Simulation summary

- α-MgCl2, under biaxial strain of +1% in the (0001) plane: PET-OMat-S+D3(BJ) (machine-learned potential) energy relative to the unstrained cell 1.137 meV/atom, mean in-plane stress, positive in tension 0.816 GPa